Calculated properties

crystal & space group & system & theory & mean outward relaxation of the nearest neighbours around the defect [Å] & largest host-atom relaxation distance [Å] \\
\hline
GaIn₃Sb₄ & R3m & neutral indium antisite on the antimony site (In_{Sb}) (site 4 of 4), cell size N_atoms = 32 & DFT-r2SCAN & -0.015 & 0.051 \\
Co₅Fe₆Ni & Pmmm & neutral vacant cobalt site (Va_{Co}) (site 3 of 3), cell size N_atoms = 24 & DFT-PBE & -0.092 & 0.097 \\
MnPd₂ & Pnma & neutral manganese antisite on the palladium site (Mn_{Pd}) (site 1 of 2), cell size N_atoms = 24 & DFT-r2SCAN & -0.003 & 0.125 \\
NbO₄Y & P2/c & neutral vacant yttrium site (Va_{Y}), cell size N_atoms = 24 & DFT-PBEsol & 0.167 & 0.324 \\
C₄MoSi₃ & P3m1 & neutral vacant silicon site (Va_{Si}) (site 3 of 3), cell size N_atoms = 32 & DFT-r2SCAN & 0.182 & 0.224 \\
InN₂Sc & P4/mmm & neutral vacant nitrogen site (Va_{N}) (next to 4 In and 2 Sc), cell size N_atoms = 32 & DFT-PBEsol & 0.021 & 0.141 \\
PtSSe₃Zr & P3m1 & neutral sulfur antisite on the selenium site (S_{Se}) (site 2 of 3), cell size N_atoms = 24 & rev-vdW-DF2 & -0.026 & 0.027 \\
P₄Sr₃ & P1 & neutral vacant phosphorus site (Va_{P}) (8-fold site), cell size N_atoms = 28 & DFT-r2SCAN & 0.020 & 0.127 \\
CdZnS2 & P-4m2 & neutral Cd-on-Zn antisite, 32-atom cell & DFT-PBEsol & 0.166 & 0.166 \\
N₅Ti₄Zr & C2/m & neutral vacant titanium site (Va_{Ti}) (site 2 of 2), cell size N_atoms = 30 & DFT-r2SCAN & 0.100 & 0.136 \\
HfSSe & P3m1 & neutral vacant selenium site (Va_{Se}), cell size N_atoms = 27 & r²SCAN+D3(BJ) & 0.305 & 0.305 \\
Al₅Ti₃ & Pmmm & neutral titanium antisite on the aluminum site (Ti_{Al}) (site 1 of 4), cell size N_atoms = 32 & DFT-PBEsol & -0.013 & 0.043 \\